MACE-MPA-0+D3(BJ) (machine-learned potential) run on RbCaSbCl6 in P312, trigonal finished: shear modulus (Hill average) = 5.23 GPa, Young's modulus (Hill average) = 13.80 GPa, elastic constant C11 = 28.63 GPa, elastic constant C12 = 16.70 GPa, elastic constant C13 = 10.66 GPa, elastic constant C33 = 9.79 GPa